Computed values

We ran r2SCAN meta-GGA on Mg impurity at the hcp Ru (10-13)[1-210] symmetric tilt GB (substituted for Ru, areal solute concentration 1.5 atoms/nm²) and found that its shortest Mg–Ru interatomic distance is 2.76 Å, its Bader partial charge on the Mg solute is 1.60 e and its increase in normal expansion over the pure, solute-free grain boundary is 0.03 Å.